DFT results

r2SCAN gives tetragonal Ni₄MgLa₂As₃ [P4̄m2] a mean Bader charge (La) of 1.49 e, a mean Bader charge (Mg) of 1.49 e, a mean Bader charge (Ni) of -0.45 e and a mean Bader charge (As) of -0.89 e.